Calculated properties

| Compound | Space group | System | Theory | Remark | Formation enthalpy [eV] |
|---|---|---|---|---|---|
| Hf3CN2 | #164 | V_C^0, supercell size: 24 atoms, reference: pure elements | vdW-DF-cx | doubtful: it includes the strain energy of another functional's geometry | 2.25 |
| Li2Ga2SiGe | P-4m2 | neutral Ge-on-Ga antisite, 24-atom cell, from the pure elements | DFT (LDA) | doubtful: it includes the strain energy of another functional's geometry | 0.84 |
| NbWMo2S8 | #25 | V_S^0 (next to 2 Mo and 1 Nb), supercell size: 24 atoms, reference: pure elements | optB88-vdW | doubtful: it includes the strain energy of another functional's geometry | 2.85 |
| HfMoC | #62 | Hf_i^0, supercell size: 24 atoms, reference: pure elements | AM05 | doubtful: it includes the strain energy of another functional's geometry | 5.28 |
| InTe | #187 | V_Te^0 (site 2 of 2), 32-atom supercell, Te-rich conditions | PBEsol+D3(BJ) | doubtful: it includes the strain energy of another functional's geometry | 2.54 |
| C15 HfZn2 | Fd-3m | neutral B interstitial, 24-atom cell, Zn-rich | DFT-PBEsol | - | 1.39 |
| VTa2NbO8 | #35 | Nb_Ta^0 (site 1 of 2), supercell size: 24 atoms, reference: pure elements | DFT-r2SCAN | doubtful: it includes the strain energy of another functional's geometry | 0.59 |
| TaSi4C5 | P3m1 | neutral Ta vacancy, 40-atom cell, from the pure elements | PET-MAD-S 1.6 (machine-learned potential) | - | 4.13 |
| CdZnAl4O8 | #8 | V_O^0 (site 2 of 8), supercell size: 28 atoms, reference: pure elements | DFT-PBEsol | - | 5.84 |
| Sb2Se2Te | #166 | V_Sb^0, supercell size: 35 atoms, reference: pure elements | PET-MAD-S 1.6+D3(BJ) (machine-learned potential) | - | 1.04 |
| Co3NiSi8 | Pm-3m | neutral Si-on-Co antisite, 24-atom cell, from the pure elements | DFT-r2SCAN | doubtful: it includes the strain energy of another functional's geometry | 3.35 |
| Mg3Zn5S8 | Pm | neutral S vacancy (site 6 of 8), 32-atom cell, from the pure elements | DFT-PBEsol | - | 3.88 |
| Ga3AlAs4 | #156 | Al_As^0 (site 4 of 4), supercell size: 32 atoms, reference: pure elements | MACE-MPA-0 (machine-learned potential) | - | 1.69 |
| CdZnSe2 | #160 | Cd_Zn^0, biaxially strained by +2% in the (0001) plane ({111} in cubic notation), cell of 28 atoms, elemental reference states | DFT-PBEsol | - | 0.02 |
| In5GaP6 | P3m1 | neutral In vacancy (site 3 of 5), 36-atom cell, from the pure elements | PET-OMat-S+D3(BJ) (machine-learned potential) | - | 4.07 |
| Ge2Si | P3m1 | neutral Ge-on-Si antisite (site 4 of 4), 48-atom cell, Ge-rich | DFT-PBEsol | doubtful | 0.12 |
| α-B | R-3m | neutral B vacancy (6-fold site), 48-atom cell, from the pure elements | DFT-PBE | doubtful: it includes the strain energy of another functional's geometry | 4.32 |
| MgZn3O4 | #156 | V_Mg^0, supercell size: 32 atoms, reference: pure elements | DFT-r2SCAN | doubtful: it includes the strain energy of another functional's geometry | 8.83 |
| rock-salt PbSe | Fm-3m | neutral Se-on-Pb antisite, 32-atom cell, Pb-rich | DFT-PBE | doubtful | 3.64 |
| A15 Nb3Ge | - | Nb_Ge^0, 32-atom supercell, Nb-rich conditions | DFT-PBEsol | - | -0.64 |
| SiSe2 | #72 | Se_Si^0, 36-atom supercell, Se-rich conditions | SevenNet-l3i5+D3(BJ) (machine-learned potential) | - | 1.14 |
| TiNbMo2 | C2/m | neutral C interstitial, 32-atom cell, from the pure elements | PET-OMat-S (machine-learned potential) | - | -0.29 |
| B2 NiAl | - | Al_Ni^0, 32-atom supercell, Ni-rich conditions | DFT (LDA) | doubtful: it includes the strain energy of another functional's geometry | 2.93 |
| InAlPSb | Pmm2 | neutral Sb-on-Al antisite, 32-atom cell, from the pure elements | DFT (LDA) | doubtful: it includes the strain energy of another functional's geometry | 1.54 |